Simulation summary

LaYOsIr3 (space group R-3m); DFT (r2SCAN); largest atomic moment: 0.17 μB; magnetisation: 0.03 T; size of the spin polarisation at Fermi level: 8 %; lead of parallel spins over the best other order: 0.3 meV per magnetic atom
Cu2P2O7 (space group Imm2); DFT (r2SCAN); largest atomic moment: 0.69 μB; magnetisation: 0.00 T; lead of parallel spins over the best other order: -19 meV per magnetic atom